At the vdW-DF-cx level, V$_2$MoN$_3$ [R32] (remark: doubtful: it includes the strain energy of another functional's geometry) shows an E$_{form}$ of -1.41 eV/atom.